Calculated properties

1. Ni2In3Sn in Fmm2: r²SCAN ρ_calc 8.73 g cm⁻³, E_coh 3.42 eV atom⁻¹, N(EF) 0.47 per eV per atom
2. LaCeLu2O6 in Pmc2_1: r2SCAN+U ρ_calc 8.28 g cm⁻³, E_compound − E_competing phases 6 meV/atom
3. NaTl2In in Fm-3m: r²SCAN ρ_calc 8.41 g cm⁻³, E_coh 2.03 eV atom⁻¹, N(EF) 0.38 per eV per atom
4. Rb2NiPtF6 in P4/mmm: r2SCAN+U ρ_calc 5.88 g cm⁻³